formula & case & method & remark & log10(k$_{des}$/s⁻¹) at 200 °C & log10(k$_{des}$/s⁻¹) at 300 °C & log10(k$_{des}$/s⁻¹) at 400 °C \\
\hline
Al(Me-amd)I2 adsorbed on Al-terminated Ni$_{2}$Al$_{3}$(10$\bar{1}$1) & Me-amd: N,N'-dimethylacetamidinate & detailed balance with unit sticking on optB88-vdW//rev-vdW-DF2 & the same calculation in rev-vdW-DF2 missed its lab check on binding energies; an adsorbate has partly split; some starts fell apart, so it may be short-lived & -9.0 & -3.7 & -0.1 \\